Co4FeTi [F-43m], Cu at the Co position (CuCo), 1 in 16
functional: DFT-r2SCAN
remark: doubtful
substitution energy: 0.55 eV

Al3Ga5N5P3 [P3m1], In at the Ga position (InGa) (site 4 of 5), 1 in 15
functional: DFT-PBEsol
substitution energy: 1.70 eV